Simulation summary

- GaN(0001) surface with Cl at three-quarter coverage with respect to the top Ga layer, one impact of a neutral 25 eV Ar atom, incident along the normal, aimed at a point 0.1 Å from the highest atom, which is Cl, on a line that passes 0.13 Å from Cl 2.1 Å above the top and 0.40 Å from Ga at the top, slab at 0 K, depths below the host's highest atom, negative above it: r²SCAN molecular dynamics (remark: the total energy wasn't well conserved; one trajectory, not a mean) kinetic energy (KE) of the bombarding particle after 60.6 fs 2.26 eV, kinetic energy (KE) of the bombarding particle after 79.4 fs 2.34 eV, kinetic energy (KE) of the bombarding particle after 98.4 fs 2.35 eV, kinetic energy (KE) of the bombarding particle after 118 fs 2.35 eV
- bare amorphous InGaZnO4, one impact of a neutral 15 eV Ar atom, incident along the normal, on a line that passes 0.86 Å from O 2.0 Å below the top and 1.02 Å from Zn 2.0 Å below the top, slab at 0 K, depths below the host's highest atom, negative above it: r²SCAN molecular dynamics (remark: the total energy wasn't well conserved; one trajectory, not a mean; a learned potential made the glass) kinetic energy (KE) of the bombarding particle after 64.7 fs 2.45 eV, kinetic energy (KE) of the bombarding particle after 82.7 fs 3.20 eV, kinetic energy (KE) of the bombarding particle after 100.7 fs 3.22 eV, kinetic energy (KE) of the bombarding particle after 118.7 fs 3.22 eV, kinetic energy (KE) of the bombarding particle after 136.7 fs 3.20 eV
- bare Ru(0001), one impact of a neutral 25 eV O atom, incident along the normal, aimed at a point 0.1 Å from the highest Ru atom, on a line that passes 0.10 Å from Ru at the top and 1.48 Å from Ru 2.0 Å below the top, slab at 0 K, depths below the host's highest atom, negative above it: r²SCAN molecular dynamics (remark: the pseudopotentials make the closest collision's repulsion too high; one trajectory, not a mean) kinetic energy (KE) of the bombarding particle after 22.3 fs 15.17 eV
- bare W(110) slab, one impact of a neutral 25 eV Xe atom, incident along the normal, aimed at a point 0.1 Å from the highest W atom, on a line that passes 0.10 Å from W at the top and 1.48 Å from W 2.1 Å below the top, slab at 0 K, depths below the host's highest atom, negative above it: r²SCAN molecular dynamics (remark: one trajectory, not a mean) kinetic energy (KE) of the bombarding particle after 1.3 fs 25.05 eV, kinetic energy (KE) of the bombarding particle after 11.6 fs 25.07 eV, kinetic energy (KE) of the bombarding particle after 22.3 fs 25.05 eV, kinetic energy (KE) of the bombarding particle after 33 fs 24.64 eV, kinetic energy (KE) of the bombarding particle after 44.1 fs 19.53 eV, kinetic energy (KE) of the bombarding particle after 54.9 fs 2.66 eV
- bare Pt(111), one impact of a neutral 4 eV Xe atom, incident at 45° from the normal, on a line that passes 0.89 Å from Pt at the top and 1.11 Å from Pt at the top, slab at 0 K, depths below the host's highest atom, negative above it: r²SCAN molecular dynamics (remark: one trajectory, not a mean) kinetic energy (KE) of the bombarding particle after 148.4 fs 1.64 eV, kinetic energy (KE) of the bombarding particle after 178.4 fs 1.83 eV, kinetic energy (KE) of the bombarding particle after 214.4 fs 2.22 eV, kinetic energy (KE) of the bombarding particle after 250.4 fs 2.31 eV, kinetic energy (KE) of the bombarding particle after 322.4 fs 2.28 eV, kinetic energy (KE) of the bombarding particle after 358.4 fs 2.24 eV
- reconstructed β-Si3N4(0001) without any termination, one impact of a neutral 50 eV Ar atom, incident at 55° from the normal, on a line that passes 0.82 Å from N 0.5 Å below the top and 1.53 Å from Si 1.9 Å below the top, slab at 0 K, depths below the host's highest atom, negative above it: r²SCAN molecular dynamics (remark: one trajectory, not a mean) kinetic energy (KE) of the bombarding particle after 0.8 fs 50.03 eV, kinetic energy (KE) of the bombarding particle after 5 fs 50.04 eV, kinetic energy (KE) of the bombarding particle after 9.2 fs 50.03 eV, kinetic energy (KE) of the bombarding particle after 13.4 fs 49.99 eV, kinetic energy (KE) of the bombarding particle after 17.6 fs 49.91 eV, kinetic energy (KE) of the bombarding particle after 21.7 fs 49.62 eV
- Si(100)-(2×1) with F-saturated dimers (1 F on each dimer Si), one impact of a neutral 5 eV H atom, incident along the normal, aimed at a point 0.1 Å from the highest Si atom, on a line that passes 0.59 Å from F 1.5 Å above the top and 0.10 Å from Si at the top, slab at 0 K, depths below the host's highest atom, negative above it: r²SCAN molecular dynamics (remark: the total energy wasn't well conserved; one trajectory, not a mean) kinetic energy (KE) of the bombarding particle after 13.9 fs 4.47 eV, kinetic energy (KE) of the bombarding particle after 16.7 fs 1.32 eV, kinetic energy (KE) of the bombarding particle after 30.9 fs 3.44 eV, kinetic energy (KE) of the bombarding particle after 47.2 fs 4.07 eV, kinetic energy (KE) of the bombarding particle after 66.8 fs 3.29 eV, kinetic energy (KE) of the bombarding particle after 86.2 fs 3.00 eV
- fluorinated monoclinic HfO2(-111), with 18.3 F per nm², one impact of a neutral 50 eV Ar atom, incident at 75° from the normal, on a line that passes 1.62 Å from F 0.6 Å above the top and 1.93 Å from F 1.8 Å above the top, slab at 0 K, depths below the host's highest atom, negative above it: r²SCAN molecular dynamics (remark: one trajectory, not a mean) kinetic energy (KE) of the bombarding particle after 0.8 fs 50.02 eV, kinetic energy (KE) of the bombarding particle after 5 fs 50.01 eV, kinetic energy (KE) of the bombarding particle after 9.2 fs 50.01 eV, kinetic energy (KE) of the bombarding particle after 13.4 fs 50.02 eV, kinetic energy (KE) of the bombarding particle after 17.6 fs 50.03 eV, kinetic energy (KE) of the bombarding particle after 21.7 fs 49.93 eV
- adsorbate-free MgO(100), one impact of a neutral 25 eV H atom, incident along the normal, aimed at a point 0.1 Å from the highest Mg atom, on a line that passes 0.10 Å from Mg at the top and 0.09 Å from O 2.1 Å below the top, slab at 0 K, depths below the host's highest atom, negative above it: r²SCAN molecular dynamics (remark: the pseudopotentials make the closest collision's repulsion too high; one trajectory, not a mean) kinetic energy (KE) of the bombarding particle after 0.1 fs 25.04 eV, kinetic energy (KE) of the bombarding particle after 1 fs 25.10 eV, kinetic energy (KE) of the bombarding particle after 1.9 fs 25.12 eV, kinetic energy (KE) of the bombarding particle after 2.9 fs 24.11 eV, kinetic energy (KE) of the bombarding particle after 3.9 fs 13.18 eV, kinetic energy (KE) of the bombarding particle after 4.4 fs 0.89 eV
- a-SiO2 surface at a free OH coverage of 1.4 per nm², one impact of a neutral 35 eV Ar atom, incident along the normal, on a line that passes 0.34 Å from O 0.6 Å below the top and 1.46 Å from Si 1.2 Å below the top, slab at 0 K, depths below the host's highest atom, negative above it: r²SCAN molecular dynamics (remark: the total energy wasn't well conserved; one trajectory, not a mean; a learned potential made the glass) kinetic energy (KE) of the bombarding particle after 1 fs 35.01 eV, kinetic energy (KE) of the bombarding particle after 6 fs 34.83 eV, kinetic energy (KE) of the bombarding particle after 11 fs 32.88 eV, kinetic energy (KE) of the bombarding particle after 16.5 fs 22.01 eV, kinetic energy (KE) of the bombarding particle after 17.8 fs 18.45 eV, kinetic energy (KE) of the bombarding particle after 25.4 fs 6.88 eV